{"formula": "BeO", "sg": "P42/mnm", "xc": "GGA-PBEsol", "lowest optical phonon at the zone centre (negative if imaginary) [cm⁻¹]": 181.2, "mean electronic relative permittivity": 3.045, "long-wavelength refractive index (mean over directions)": 1.745, "birefringence (extraordinary less ordinary index)": -0.014, "experiment": "BeO (P63mc): size of the birefringence = 0.014 (single crystal); BeO (alpha, P63mc): electronic permittivity = 3 (300 K, approximate); BeO (hexagonal, P63mc): refractive index = 1.72 (at 589 nm)"}
{"formula": "CdCu2S4Ti", "sg": "I-42m, no. 121", "xc": "HSEsol", "calculated smallest direct gap [eV]": 1.910}